DD-PBE0 on HSE06 geometries run on GaN, gallium vacancy defect neighboring a tin atom occupying a gallium lattice site, charge +1, spin 3/2, about Cs symmetry, nucleus: Ga with 4 N at 1.93 to 1.95 Å, 1.93 Å from the atom with the most spin, mean of 2 alike, the higher in isotropic coupling's size of 2 such (remark: the ground state is unsure) finished: quadrupole coupling eQVzz/h of ⁶⁹Ga = 9.34 MHz, net spin on the atom (in its Voronoi cell) = -0.004 electrons
HSE06 run on beta-Ga₂O₃ [C2/m], oxygen self-interstitial neighboring a hafnium atom occupying a gallium lattice site, charge 0, spin 1/2, on the Ga site with 6 O at a mean 2.00 Å, about C1 symmetry, nucleus: Ga with 4 O at 1.83 to 1.89 Å, 2.37 Å from the atom with the most spin (remark: this charge is never the stable one) finished: quadrupole coupling eQVzz/h of ⁶⁹Ga = 26.9 MHz, field-gradient asymmetry η = 0.30, net spin on the atom (in its Voronoi cell) = -0.006 electrons, net s spin on the atom (in its PAW sphere) = -0.002 electrons, net p spin on the atom (in its PAW sphere) = -0.004 electrons